First-principles data

Compound  Case  Theory  Remark  E_tot − E_tot(AbC AcB stacking) [meV per unit cell]  Interlayer separation measured between the facing planes of atoms [Å]
SnSSe/SnSe2 van der Waals bilayer midway between AbC AcB and AbC BaC stacking, upper SnSSe layer with Se facing SnSe2, S facing vacuum and Sn in between  sites labeled bottom to top, uppercase for anions and lowercase for cations, strained to the same lattice parameter  rev-vdW-DF2  not checked against measurements; sensitive to the choice of valence shells  26.93  3.106